| Crystal | Case | Theory | Remark | Correlation energy U including structural relaxation [eV] |
|---|---|---|---|---|
| an interstitial O2 molecule in amorphous InGaZnO4 | at a site beside a void where it rests at charge 0 as a triplet O2 molecule, with O bonded to no metal, and O bonded to no metal | DD-PBE0 | a learned potential made the glass; not checked against measurements, and a related check on crystals missed; one site in one model; includes a lasting rearrangement of the glass | 0.76 |